Simulation summary

We ran LDA on polar orthorhombic (Pca21) Hf0.5Zr0.5O2 with Zn on 3.12% of the cation sites and compensating vacancies on 1.56% of the O sites ((111) film with ε_xx = ε_yy = +2% in the film plane, one Zr16Hf15ZnO63 SQS supercell, all polar units switched together via the tetragonal phase) (remark: the same calculation in r2SCAN+rVV10 missed its lab check; the tetragonal structure is distorted; real films switch at far lower fields) and found that its intrinsic coercive field from max. dE/dP along the path, forward switching is 8.5 MV/cm and its intrinsic switching field from the maximum slope of the energy path, backward is 7.3 MV/cm.